r2SCAN gives an indium dangling bond with two P neighbours and one O neighbour plus an added F atom, near an Al2O3/InP(001) (In-terminated) interface (0.4 Å into the InP from interface 1, its upper cation-terminated (001) face against Al2O3) (remark: one site in one model; includes a wider rearrangement of the stack; the site was built around H, so may be tight; a lower structure may be missing; the passivant also bonds to other atoms; not checked against measurements) an E_b (>0 bound) vs. interstitial F at 9.1 Å in InP, E_F = E_VBM(InP) of 1.37 eV and an energy gained by moving F from an interstitial site 9.1 Å into InP to the bound site, E_F at the gap centre of InP of 1.37 eV.